First-principles data

## tetragonal CdN2Si (I-42d, no. 122)
derived from VASP (r²SCAN) and from the RPA on formation and cohesion (on r²SCAN's orbitals) results
abs(ΔEf(RPA) − ΔEf(DFT)): 0.06 eV per atom

## tetragonal As2Ru2Sr (I4/mmm, no. 139)
derived from our DFT code (r²SCAN) and from the RPA on formation and cohesion (on r²SCAN's orbitals) results
abs(ΔEf(RPA) − ΔEf(DFT)): 0.09 eV per atom